DFT results

crystal; space group; system; theory; remark; result; experiment
Heusler Co2MnGa; #225; -2% biaxial strain in the (111) plane; N12; -; mean atomic volume 10.9 Å³/atom; -
rhombohedral K5NCl2; #166; -; rVV10; doubtful: it includes the strain energy of another functional's geometry; E_form -0.90 eV per atom; -
Pb2CdS3; Immm; -; r2SCAN; -; mean atomic volume 24.5 Å³/atom; -
LiI; P-3m1; -1% uniaxial strain along [1-100]; r2SCAN+D3(BJ); -; calculated minimum vertical band gap 4.838 eV; unstrained LiI (Fm-3m): band gap = 5.9 eV
rhombohedral RbRhO2; #166; -; r2SCAN; -; "lattice constant a 3.243 angstrom; unit-cell parameter c 17.87 angstrom; calculated density 6.742 g/cm^3; mean distance to the closest neighbouring atom 2.264 angstrom"; -
tetragonal Zn2GaPN4; #82; -; r2SCAN+rVV10; -; average electron effective mass 0.30 mₑ; -
cubic MgScIrPt; #216; -; PET-OMAD-S (machine-learned potential); -; E_form -0.85 eV per atom; -
tetragonal NbCo2Ni; #123; -; r2SCAN; -; "DOS near EF (about ±0.2 eV) 0.316 states/eV per atom; avg. Fermi velocity vF 3.685 10⁵ m/s; spin polarization near EF -77.70 %; largest atomic spin magnetic moment 0.652 Bohr magnetons"; -
orthorhombic MnCoPtNi; #47; -; MVS; -; "DOS near EF (about ±0.2 eV) 0.905 states/eV per atom; avg. Fermi velocity vF 3.365 10⁵ m/s; spin polarization near EF -64.06 %; largest atomic spin magnetic moment 3.687 Bohr magnetons"; -
orthorhombic HfFe5; #65; -; LDA; doubtful: it includes the strain energy of another functional's geometry; E_form 0.00 eV per atom; -
CoCu4; C2/m; -; MS-B86bl; -; net spin moment 0.35 μB/atom; -
tetragonal Al2CO (aluminium monoxycarbide); #122; +2% uniaxial strain along [100], other dimensions held; PBEsol; -; "strain energy Es 2.613 meV per atom; uniaxial stress (tension positive) 3.928 GPa"; -